Formula  System  Method  Remark  σ$_p$ (direct multiphonon, 300 K, q = +1) [cm²]
gallium nitride (GaN)  gallium antisite on the nitrogen site, net spin 2 μB at charge +2 and 3 μB at charge +1  DD-r²SCAN + one-dimensional multiphonon theory with HSE06 coupling  the carrier changes its orbital on the way; from an extrapolated curve; such values missed their lab check badly, and real capture can be far faster  2.2e-21